With TPSS, we obtain for magnesium copper oxide (Mg2Cu3O5) (I-4m2) an electronic DOS in a window of about ±0.2 eV centered on the Fermi energy of 0.691 states/eV per atom, a spin polarisation of the electronic states near the Fermi level of -35.96 % and a largest local spin magnetic moment μ_spin of 0.385 μ_B.